* ordered In0.5Ga0.5Se, two-dimensional crystal, in-plane ε_xx = ε_yy = +1.5%: optB86b-vdW (remark: doubtful) ionization potential 5.95 eV
* HfTaNb2N4 (P3m1): DFT (PBEsol) DOS within ~0.2 eV of E_F 0.267 states/eV per atom
* Sb2SSeI2, sheet, -1.5% biaxial strain in its plane: PBE+D3(BJ) (remark: doubtful) hole effective mass m_h* harmonically averaged over directions 2.012 mₑ
* DyMo2Fe10 (Immm): DFT (PBE) unit-cell parameter a 4.717 Å, cell parameter along the b axis 8.509 Å, unit cell dimension c 8.571 Å
* Tm (P6_3/mmc): DFT (PBE) DOS within ~0.2 eV of E_F 7.610 states/eV per atom, average band velocity magnitude at E_F 0.477 10⁵ m/s, spin polarisation near the Fermi level -86.57 %, maximum local spin moment 1.194 μB [lab value: ordered moment 7 μB (hexagonal, for Tm, neutron diffraction)]
* Ca2YV3O8 (P-1): r2SCAN meta-GGA magnetic moment 0.43 μ_B/atom
* MoReS2Se2 (P-6m2): DFT-LDA (remark: doubtful: it includes the strain energy of another functional's geometry) formation enthalpy -0.61 eV per atom
* Sr2HfMnO6 (P4/mmm), at 20 gigapascals: r2SCAN meta-GGA (remark: not the ground state) magnetic moment 0.30 μ_B/atom
* ordered Sn0.25Si0.75 (P-4m2), cell parameters taken from GeSi3: DFT (PBEsol) lowest q = 0 optical phonon frequency ν_opt (minus sign if imaginary) 29.44 cm⁻¹
* SnGeBi4Te8 (C2/m): DFT-LDA formation enthalpy -0.19 eV per atom
* ZnAl2CGe (P3m1): DFT (PBEsol) (remark: doubtful: it includes the strain energy of another functional's geometry) formation enthalpy 0.32 eV per atom
* Ba2HfPbO6 (P4/mmm), uniaxial [001] strain of -1.2%: r2SCAN+SOC atomic volume 15.0 A^3/atom
* SMoO6 (P2_1/m): DFT (PBEsol) density 3.619 g cm⁻³, average distance from each atom to its closest neighbor 1.637 Å, unit-cell parameter a 4.311 Å, cell parameter along the b axis 4.876 Å, unit cell dimension c 9.781 Å, β (conventional cell) 91.47 °
* In3PSb2 (Imm2), +1.5% axial strain along [100] at fixed cross-section: DFT (PBEsol) average distance from each atom to its closest neighbor 2.656 Å, minimum first-shell distance around Sb 2.814 Å, maximum distance from Sb to its first-shell neighbors 2.833 Å
* W2C (Pbcn): r2SCAN meta-GGA formation enthalpy -0.03 eV per atom [lab value: W2C (P-3m1): formation enthalpy -26.4 kJ/mol (298 K)]
* δ-HfN: DFT (PBE) elastic stiffness constant C44 116.3 GPa, polycrystalline Poisson's ratio ν (Hill average) 0.260, polycrystalline longitudinal sound velocity 5.912 km/s, isotropic aggregate V_S 3.368 km/s, Debye temperature from elastic constants 491.6 K [lab value: C44 150 GPa (rock salt), Poisson's ratio 0.25 (cubic), Debye temperature 291 K (NaCl type, 298 K, diffraction, X-ray Debye-Waller factors)]
* SnPbSSe (P3m1): rev-vdW-DF2 hole effective mass m_h* harmonically averaged over directions 0.205 mₑ
* ordered RuGe0.125Si0.875 (R3): DFT (PBE) density 8.320 g cm⁻³, average distance from each atom to its closest neighbor 2.404 Å, unit-cell parameter a 6.710 Å, unit cell dimension c 16.55 Å, ⟨d⟩ from the Ru site to its 13 NNs 2.721 Å
* tetragonal PbTiO3 (P4mm): HSEsol theoretical lowest direct bandgap 3.462 eV
* ordered Ga0.75Al0.25P (P3m1), uniaxial [0001] strain of +1%: DFT (PBEsol) hole effective mass m_h* harmonically averaged over directions 0.281 mₑ, total energy per atom referenced to zero strain 1.007 meV/atom, σ_uniaxial (tensile > 0) 1.698 GPa
* fcc Rh: DFT (PBE) DOS within ~0.2 eV of E_F 1.383 states/eV per atom, average band velocity magnitude at E_F 5.853 10⁵ m/s, modulus of rigidity (Hill average) 155.0 GPa, Young's modulus (Voigt–Reuss–Hill average) 387.2 GPa, elastic stiffness constant C11 414.0 GPa, elastic stiffness constant C44 186.7 GPa [lab value: shear modulus 153 GPa, Young's modulus 386 GPa (fcc), C11 413 GPa (single crystal), C44 184 GPa (fcc, 300 K)]
* Cd2BiCl (R3m): MACE-MPA-0 (machine-learned potential) (remark: doubtful: it relaxed to a cell whose proportions differ from the given one's by over 8%; without LO-TO splitting) maximum zone-center phonon frequency (no LO-TO splitting) 144 cm⁻¹
* ZnAg2Ge (Fm-3m): SevenNet-l3i5 (machine-learned potential) (remark: without LO-TO splitting) maximum zone-center phonon frequency (no LO-TO splitting) 120 cm⁻¹
* Zr3WRu2Si3 (Amm2), +1.5% biaxial strain in the (100) plane, other dimensions held: DFT (PBEsol) average distance from each atom to its closest neighbor 2.590 Å, minimum first-shell distance around Ru 2.436 Å, maximum distance from Ru to its first-shell neighbors 3.053 Å